Simulation summary

DFT (PBE) run on HgZnBiI (space group P3m1) finished: lattice constant a = 4.721 Å, c-axis lattice parameter = 7.793 Å, ρ_calc = 6.645 g/cc, mean nearest-neighbour distance = 2.825 Å
SevenNet-0 (machine-learned potential) run on monoclinic Nb2TaC3 (space group Cm) finished: cell volume per atom = 11.3 Å3/atom
rigid-ion Morse (force field) run on monoclinic ZnMgO2 (space group Cm), uniaxially strained by -2% along [100] finished: cell volume per atom = 11.8 Å3/atom
DFT (PBE) run on monoclinic GaMn3 (space group P2_1/m) finished: shortest Ga–neighbor distance in the first coordination shell = 2.517 Å, longest Ga–neighbour distance in the first coordination sphere = 2.662 Å
rigid-ion Morse (force field) run on rhombohedral CaSrO2 (space group R-3m), uniaxially strained by +2.4% along [0001] finished: cell volume per atom = 15.3 Å3/atom
r²SCAN+rVV10 run on cubic CoCrBe2 (space group Fm-3m) finished: N(E) within ~0.2 eV of E_F = 0.590 states/eV per atom, mean Fermi speed = 4.693 10⁵ m/s, spin polarization around the Fermi energy = -35.92 %, maximum atom-resolved spin moment = 2.708 Bohr magnetons
DFT (r2SCAN) run on tetragonal calcium lanthanum sulphide (space group I-42d), +2% (001) biaxial strain (remark: without LO-TO splitting) finished: highest-frequency Γ mode without LO–TO splitting = 283 cm-1
DFT (PBE) run on cubic zirconium monoarsenide (space group Fm-3m) finished: ρ_calc = 6.738 g/cc, mean nearest-neighbour distance = 2.736 Å, lattice constant a = 5.471 Å, minimum distance from Zr to any other atom = 2.736 Å; vs expt.: a = 5.434 Å (B1)
DFT (PBE) run on trigonal Cd2AsCl (space group P3m1) (remark: doubtful) finished: Hill Young's modulus E_H = 11.43 GPa, ν_VRH = 0.428, longitudinal sound speed in the polycrystalline material = 2.656 km/s, polycrystalline transverse sound velocity = 0.944 km/s, Debye temperature from elastic wave velocities = 101.7 K
PBE+SOC run on tetragonal SiGa (space group I-4m2) (remark: doubtful: it includes the strain energy of another functional's geometry) finished: enthalpy of formation = 0.27 eV atom⁻¹
DFT (PBE) run on rhombohedral Al2Cu5Ni (space group R-3m), same cell size and shape as AgCu5Al2 finished: N(E) within ~0.2 eV of E_F = 0.356 states/eV per atom
revPBE run on monoclinic Ni3CoGe2Si2 (space group Pm) finished: N(E) within ~0.2 eV of E_F = 0.280 states/eV per atom
DFT (LDA) run on TiScO3 (space group R3c), on the lattice of TiInO3 finished: N(E) within ~0.2 eV of E_F = 0.532 states/eV per atom, spin polarization around the Fermi energy = 2.44 %, maximum atom-resolved spin moment = 0.544 Bohr magnetons
LAK run on orthorhombic SnGeS4 (space group Cmmm) finished: cell volume per atom = 22.4 Å3/atom
DFT (r2SCAN) run on CaCu5-type Cu5Y, -0.5% (0001) biaxial strain finished: strain-induced change in total energy = 0.671 meV/atom, average in-plane stress (tensile positive) = -1.002 GPa
DFT (LDA) run on tetragonal Al4AgNi2Rh (space group P4/mmm) finished: ρ_calc = 7.052 g/cc, mean nearest-neighbour distance = 2.537 Å, lattice constant a = 4.151 Å, c-axis lattice parameter = 5.959 Å, average of the 8 shortest interatomic distances from the Rh site = 2.518 Å
PBE+D3(BJ) run on orthorhombic Al2B4N3P3 (space group Amm2) finished: cell volume per atom = 13.3 Å3/atom
SevenNet-l3i5+D3(BJ) (machine-learned potential) run on tetragonal Ti2CaBaO6 (space group P4/mmm), -1.6% (110) biaxial strain finished: strain-induced change in total energy = 6.993 meV/atom, average in-plane stress (tensile positive) = -5.906 GPa
DFT (LDA) run on Si4CSn3 (space group Pm) finished: N(E) within ~0.2 eV of E_F = 0.183 states/eV per atom
DFT (PBE) run on tetragonal NiPt2Fe (space group P4/mmm) (remark: doubtful: it includes the strain energy of another functional's geometry) finished: enthalpy of formation = -0.18 eV atom⁻¹
PBE+U run on monoclinic VNb2Mn2O8 (space group C2/c) finished: magnetic moment per atom = 0.00 Bohr magnetons per atom
PET-OMat-S (machine-learned potential) run on TiZn2 (space group Fd-3m), started as Fd-3m finished: shear modulus (VRH average) = 64.13 GPa, Hill Young's modulus E_H = 158.8 GPa, total-energy difference E − E_P63/mmc = 0.98 meV/atom, ν_VRH = 0.238, longitudinal sound speed in the polycrystalline material = 5.352 km/s, polycrystalline transverse sound velocity = 3.138 km/s
DFT (LDA) run on tetragonal dilithium peroxide (space group P4_2/mmc), same cell size and shape as AgO finished: N(E) within ~0.2 eV of E_F = 1.213 states/eV per atom, mean Fermi speed = 2.413 10⁵ m/s
PBE+U run on triclinic Zn7CoFe2O10 (space group P1) finished: maximum atom-resolved spin moment = 3.720 Bohr magnetons